Computed values

Calculations on a Ti atom (bonded to 4 I, and to Si of the surface) of intact adsorbed TiI4 on bare Si(100), with buckled dimers (p(2×2)) (coverage 0.85 per nm²) with r2SCAN+rVV10 (remark: at best metastable, as a reacted form is lower) yield a shortest bond length Ti-I of 2.63 Å, a longest bond length Ti-I of 2.95 Å, a bond length Ti-Si (to the surface) of 2.54 Å and a height above the adsorbate-free surface's top heavy atom of 2.2 Å.